Simulation summary

Task: estimate the DFT (r2SCAN) result for In3Sn (C2/m, no. 12).
Answer: mean Bader charge (In) 0.04 e and mean Bader charge (Sn) -0.13 e